Calculated properties

compound	symmetry	method	result
BaNiC	P2_1/m, No. 11	r²SCAN	density ρ 4.77 g/cm³; formation energy ΔEcp relative to the most competing phases 106 meV/atom; E_coh 4.78 eV/atom; total DOS at the Fermi energy 0.47 per eV per atom
Sc2In2N3	R-3m, No. 166	r²SCAN	magnetization M 0.0 μB per atom